Task: estimate the detailed balance with unit sticking on rev-vdW-DF2 result for Ni(CH2CHCH2)2 adsorbed on Al-terminated Ni2Al3(10-11) (remark: this method missed its lab check on binding energies; some starts fell apart, so it may be short-lived).
Answer: log10(k_des/s⁻¹) at 200 °C -18.1, log10(k_des/s⁻¹) at 300 °C -12.0 and log10(k_des/s⁻¹) at 400 °C -7.8

Task: estimate the r²SCAN ΔSCF result for a Zn atom (neighbours O at 1.83 and 2.01 Å; H at 1.54 Å; nearest metal Ga at 3.03 Å; 1.54 Å from the defect) at an O vacancy holding one H (charge +1; as H on metal; the missing O was bonded to 1 Ga and 3 Zn; nearest metals Zn at 2.0 Å, Zn at 2.0 Å, Ga at 2.1 Å, Zn at 2.1 Å and Ga at 3.2 Å) in amorphous Ga-Zn oxide (Ga:Zn = 1:1) (remark: not checked against measurements; a learned potential made the glass; without the cell's charged background, about 0.2 eV higher per unit of positive charge).
Answer: Zn 2p binding energy relative to the average for zinc in the defect-free film 0.64 eV

Q: What does PBEsol give for the band of the rock of CH3 bonded to two Zn (the higher in wavenumber of 2 such; one mode per cell) at the reacting site after the step AlMe2* → AlMe* + Me* (earlier: AlMe3 monomer dissociates at its bond to Me) on clean a-InGaZnO4 (1.2 nm² supercell) (remark: not checked against measurements; one small patch, and a learned potential made the glass; the product may have lower forms; rough, from few k-points)?
A: The integrated IR absorption intensity per cell, summed over both in-plane polarisations is 140 km/mol.

Task: estimate the r2SCAN result for B trapped at a vacancy in vanadium metal (Im-3m, cubic) (B in 14-fold V coordination) (remark: run without spin, though r2SCAN would give the crystal moments).
Answer: B vibrational energy ħω (lowest of three modes, frozen host lattice) 34 meV, energy quantum of the second-highest of the three localised boron vibrations with the host held fixed 34 meV and highest vibrational mode energy ħω of B (host atoms fixed) 34 meV

Task: estimate the r²SCAN+rVV10 result for antipolar Pbca-Hf0.25Zr0.75O2 with 6.25% of the host cations replaced by lanthanum and 1.56% of the oxygen sites left vacant to compensate (cell and ions relaxed to zero stress, single Zr23Hf7La2O63 SQS cell) (remark: not checked against measurements).
Answer: relative energy with respect to the ferroelectric Pca2_1 phase -8.4 meV per formula unit

Task: estimate the r²SCAN+rVV10 result for antipolar Pbca-Hf0.75Zr0.25O2 with 6.25% of the host cations replaced by lanthanum and 1.56% of the oxygen sites left vacant to compensate (cell and ions relaxed to zero stress, single Hf23Zr7La2O63 SQS cell) (remark: not checked against measurements).
Answer: shortest pseudocubic lattice parameter 5.029 Å, middle pseudocubic lattice parameter 5.100 Å and longest pseudocubic axis 5.260 Å

Task: estimate the PBEsol on r²SCAN+rVV10 geometries result for perovskite BaTiO3 with 4 Sr for Ba and 4 Zr for Ti in 8 formula units (one quasi-random cell, stress-free, space group P1, pseudocubic axes a ≤ b ≤ c) (remark: not checked against measurements).
Answer: mean Z*aa(O) -2.95 e, average Born effective charge of O along the b axis -2.93 e and mean oxygen Born dynamical charge along c -2.90 e

Q: What does PBEsol ΔSCF on r²SCAN+rVV10 geometries give for an N atom (in NH; bonded to H, and to 3 Rh of the surface) of the adsorbed product of the step NH2* → NH* + H* (earlier: NH2 is adsorbed alone) on clean (111) surface of rhodium (surface coverage 1.01 nm⁻²) (remark: not checked against measurements; the product may have lower forms)?
A: The XPS chemical shift of N 1s vs. N bonded to 3 H in NH3(g) (adsorbate-free surface work function added) is -2.37 eV.